Computed values

* silicon carbide (10-10) (P6_3/mmc), d_slab = 7.4 Å: r2SCAN+rVV10 DOS near EF (about ±0.2 eV) 0.370 states/eV per atom
* Ti2CN (R-3m): GGA-PBEsol DOS near EF (about ±0.2 eV) 0.325 states/eV per atom, mean Fermi velocity ⟨vF⟩ 6.091 10⁵ m/s
* YMn2GeC (100) (Cmcm), d_slab = 7.4 Å: GGA-PBEsol DOS near EF (about ±0.2 eV) 0.749 states/eV per atom, spin polarisation near the Fermi level 6.14 %
* TiHfCN (P4/mmm): RPBE DOS near EF (about ±0.2 eV) 0.312 states/eV per atom, mean Fermi velocity ⟨vF⟩ 6.412 10⁵ m/s
* AuNiPdSn (P3m1): GGA-PBE DOS near EF (about ±0.2 eV) 0.500 states/eV per atom, mean Fermi velocity ⟨vF⟩ 4.850 10⁵ m/s
* PtCu3 (100) (P2/m), d_slab = 8.4 Å: GGA-PBEsol DOS near EF (about ±0.2 eV) 0.466 states/eV per atom
* CeAgSb2 (100) (P4/nmm), d_slab = 4.4 Å: GGA-PBEsol DOS near EF (about ±0.2 eV) 1.888 states/eV per atom, largest atomic spin magnetic moment 0.834 μB
* tungsten, (001)-cut slab, roughly 14 Å in thickness, outermost W sites occupied by Ti: GGA-PBE DOS near EF (about ±0.2 eV) 0.802 states/eV per atom